| formula | space group | method | remark | ΔH_f [eV atom⁻¹] |
|---|---|---|---|---|
| YCuSnS3 | No. 11 | SCAN | doubtful: it includes the strain energy of another functional's geometry | -1.23 |
| TeSe | P63mc | r²SCAN-L | - | 0.35 |
| C16H15 | P-1 | LDA | doubtful: it includes the strain energy of another functional's geometry | -0.07 |
| RbCuSe | No. 194 | SevenNet-l3i5 (machine-learned potential) | - | -0.67 |
| Rb2Li2ZrTe4 | No. 21 | HSE06 | - | -1.17 |
| MoIr8 | I4/mmm | vdW-DF-cx | doubtful: it includes the strain energy of another functional's geometry | -0.15 |
| LuGeSi | No. 63 | WC | - | -0.61 |
| VPd2Au | No. 123 | SevenNet-0 (machine-learned potential) | - | -0.21 |